Calculations on Sr3CuAg2As3 (#155) ((10-10)-plane biaxial strain: -2%) with PBEsol yield an average volume per atom of 23 Å^3/atom.

With LDA, we obtain for MoRh3Al2 (#123) a calculated energy band gap of 0.0 eV.

Calculations on strontium metaniobate (#12) with SOGGA yield a lowest optical phonon frequency at Γ (imaginary shown as negative) of 107.2 cm^-1.

Calculations on MoNi2Al (#123) (under +3% shear between [110] and [001]) with HSE06 yield a calculated energy band gap of 0.0 eV.

With r2SCAN+D4, we obtain for Rb2Ca2SbBi (#99) a low-frequency dielectric constant of 11.

With PBEsol, we obtain for ordered In0.75Ga0.25P0.75As0.25 (#8) (+2.4% (001) biaxial strain, out-of-plane dimension fixed) a ΔE vs. the undeformed cell of 12.99 meV atom⁻¹ and an average in-plane stress (tensile positive) of 3.328 GPa.

Calculations on CrAs2 (P-6m2) with r2SCAN (remark: without LO-TO splitting) yield a maximum zone-center phonon frequency (no LO-TO splitting) of 346 cm^-1.

With r2SCAN+D3(BJ), we obtain for CsKS (P4/nmm) an average volume per atom of 35 Å^3/atom.